DFT results

rhombohedral BiFeO3 / DFT-HSE06 / computed largest energy gap near the Fermi level 3.508 eV / computed energy of the lowest unoccupied state relative to the highest occupied state 3.508 eV / highest spin magnetic moment among all atomic sites 4.065 μ_B; vs experiment: ordered moment = 3.8 μB (for Fe, approximate)
AgCuMgZn6 (Cm, No. 8) / DFT-PBEsol / mean interatomic distance between copper and its 12 nearest neighbouring atoms 2.740 Å / mean interatomic distance between silver and its 12 nearest neighbouring atoms 2.777 Å
Hf4NbC2N3 (Cm), Si substituting for C (site 1 of 2), 1 in 6 / r²SCAN+SOC / DOS near E_F (about ±0.4 eV) 0.275 states/eV per atom
La3RhAl3Ge2 (P-62m) / DFT-HSE06 / computed energy gap 0.00 eV
Ba2CuSi2O7 (P-421m), Cl substituting for O (site 1 of 3), 1 in 28 / DFT-HSE06 (remark: doubtful) / computed largest energy gap near the Fermi level 2.363 eV
Ta5Ti (P-6m2, No. 187) / DFT-PBEsol / V/N 17.7 A^3/atom
CInScTi2 (P2/m, No. 10), point defect Zr_Sc, site fraction 1/6 / DFT-r2SCAN / lattice constant a 4.263 Å / unit cell dimension b 4.263 Å / lattice constant c 4.482 Å / average nearest-neighbor distance at the 2-coordinate dopant site 2.280 Å / relative change in volume per atom 0.274 %
Be8OS7 (Imm2, No. 44) / DFT-HSE06 / mean interatomic distance between sulfur and its 4 nearest neighbouring atoms 2.094 Å